DFT results

## polar orthorhombic (Pca21) ZrO2, clamped to the polar phase's (011) plane at -3% biaxial strain, in its own lowest orientation
r2SCAN+rVV10 results
remark: not checked against measurements
pseudocubic short-axis length: 5.071 Å
intermediate pseudocubic lattice constant: 5.075 Å
largest pseudocubic lattice parameter: 5.113 Å